| compound | system | method | remark | result |
|---|---|---|---|---|
| glassy Hf2Si2O5N2 | reaction Hf-N + H2O → Hf-OH + H-N of one molecule with one Hf-N bond, at one 2.08 Å bond picked for a low transition state and for a low product, with the attacked Hf bonded to 3 N and 2 O, and the leaving N to 1 Si and 2 Hf at angles of 97° and 117° to the bond | transition-state theory on r2SCAN+rVV10 | not checked against measurements; a learned potential made the glass; other bonds change too; may be several orders of magnitude too high; the search is unsure in glasses with a metal; the attacked bond doesn't fully break; no tunnelling or back reaction | log10(r/s⁻¹) for the per-bond rate r at 25 °C and an equilibrium gas pressure of 1 bar 12.2 |
| amorphous H12Si108 (a-Si:H, 10 at.% H) | reaction Si-Si + H2 → Si-H + H-Si of one molecule with one Si-Si bond, one scissile bond of 2.37 Å, chosen for a low-energy TS, Si under attack linked to 4 Si, leaving-group Si linked to 4 Si at 84°, 121° and 131° to the scissile bond | transition-state theory on r2SCAN+rVV10 | not checked against measurements; a learned potential made the glass; other bonds change too; some cells of the glass have a lower form; may be several orders of magnitude too high; the highest of 2 saddles; a higher saddle may lie on the way; no tunnelling or back reaction | log10(r/s⁻¹) for the per-bond rate r at 25 °C and an equilibrium gas pressure of 1 bar -11.1 |
| Si28B6P4O75 glass (a borophosphosilicate with Si, B and P in the atomic proportions 14:3:2) | reaction P-O + H2O → P-OH + H-O of one molecule with one P-O bond, one typical scissile bond of 1.56 Å, first coordination shell of the attacked P: 4 O, of the leaving O: 1 P and 1 Si subtending 147° | transition-state theory on r2SCAN+rVV10 | not checked against measurements; the glass is a bond-switching model; other bonds change too; may be several orders of magnitude too high; the highest of 2 saddles; the H passes by way of another atom; a higher saddle may lie on the way; no tunnelling or back reaction | log10(r/s⁻¹) for the per-bond rate r at 25 °C and an equilibrium gas pressure of 1 bar -15.1 |
| glassy MgSiO3 | reaction Si-O + NH3 → Si-NH2 + H-O of one molecule with one Si-O bond, one reaction site chosen for a low transition state: 1.65 Å bond, attacked Si 4-fold coordinated by O, leaving O linked to 1 Si and 2 Mg, making angles of 93° and 113° with the bond | transition-state theory on r2SCAN+rVV10 | not checked against measurements; a learned potential made the glass; other bonds change too; the search is unsure in glasses with a metal; the highest of 2 saddles; rough, as the saddle's unstable mode wasn't resolved; no tunnelling or back reaction | log10(r/s⁻¹) for the per-bond rate r at 400 °C and an equilibrium gas pressure of 1 bar -3.4; log10(r/s⁻¹) for the per-bond rate r at 900 °C and an equilibrium gas pressure of 1 bar 0.1 |